DFT results

At the r²SCAN+rVV10 level, the etch step (*Si)(*SiF)2SiF + NH3(g) → (*Si)(*SiF)2Si(NH2) + HF(g) (NH3 replacing F) on Si(110):F (1 F per top Si) (1.25 nm² surface cell) shows a final-state length of the newly formed Si–N bond of 1.71 Å.